DFT results

[HSE06] Cd2Mg2STe2Se [Amm2]: calculated band-gap energy = 2.0 eV
[evGW0@r2SCAN] ScGa2AlN4 [Cmmm], +1% biaxial strain in the (010) plane: calculated band-gap energy = 1.5 eV
[HSE06] MoSnPb [Ima2]: calculated band-gap energy = 0.0 eV
[PBEsol] Y4Zr2CN5 [C2/m]: calculated band-gap energy = 0.0 eV
[PBEsol] aluminum nitride [R3m], at 5 gigapascals: calculated band-gap energy = 3.7 eV; vs experiment: AlN (2H, P63mc) at ambient pressure: band gap = 6.2 eV (300 K)
[HSE06] barium nitride hydride [R3m]: calculated band-gap energy = 2.4 eV
[HSE06] cobalt digermanide [Cmce], under +3.6% shear between [001] and [100]: calculated band-gap energy = 0.0 eV; vs experiment: unstrained CoGe2 (phase not stated): band gap = 0 eV (metallic, no gap)
[MS-PBEl] TaNbSi2C4 [P3m1]: calculated band-gap energy = 0.0 eV
[r2SCAN] Pb6SSe5 [C2/m], +1% equibiaxial strain in (100): calculated band-gap energy = 0.6 eV
[HSEsol] 3R-tantalum disulfide, -2% equibiaxial strain in (0001): calculated band-gap energy = 0.0 eV
[vdW-DF3-opt2] PbBi2O4 [R-3m]: calculated band-gap energy = 2.1 eV
[MS-PBEl] CsNaLa2O4 [P-6m2]: calculated band-gap energy = 3.5 eV
[r2SCAN+SOC] Ca3Ag2Al [P4/mmm]: calculated band-gap energy = 0.0 eV
[B3LYP] Rb2SeCl4I2 [I4/m]: calculated band-gap energy = 2.6 eV
[BEEF-vdW] MgHfZn2 [Fm-3m]: calculated band-gap energy = 0.0 eV
[r2SCAN] K3LuBr6 [R3]: calculated band-gap energy = 5.3 eV